bare (111)-oriented iridium surface, surface Ir atom (bonded to 9 Ir, and to O of the adsorbate; level with the adsorbate-free surface's top heavy atom) beside reacted WOCl4 (split into Cl3OW (on Ir) and Cl (on Ir)), adsorbed at a surface density of 0.98 × 10¹⁴ per cm² / r2SCAN ΔSCF on r2SCAN+rVV10 geometries (remark: its lab check passed, but had no case like this; other products may be lower) / Ir 4f7/2 XPS peak position on a Fermi-referenced binding-energy scale calibrated with one measured line: 60.72 eV / Ir 4f7/2 chemical shift referenced to the substrate's own Ir 4f7/2 line: -0.09 eV / initial-state contribution to the Ir 4f7/2 core-level shift relative to the substrate peak: -0.12 eV / final-state component of the Ir 4f7/2 CLS (referenced to the substrate line): 0.03 eV